Computed values

| crystal | symmetry | functional | magnetic moment [μB per atom] |
|---|---|---|---|
| V₆Sr₅O₁₈ | Pc, #7 | r2SCAN | 0.0 |